Computed values

compound & symmetry & system & method & result \\
\hline
hexagonal Na$_3$Ba$_3$As$_2$Bi (10$\bar{1}$0) & P$\bar{6}$2m & 7.1 Å film & HISS+SOC & computed electronic band gap 0.4 eV \\
Be₂SnSiSb₂As₂ & P1 & - & HSE06 hybrid DFT & harmonic average of the effective mass of holes over crystal directions 0.181 m0; mixing enthalpy with respect to I$\bar{4}$ Be$_2$SnSiAs$_4$ and I$\bar{4}$ Be$_2$SnSiSb$_4$ 18.94 meV atom⁻¹ \\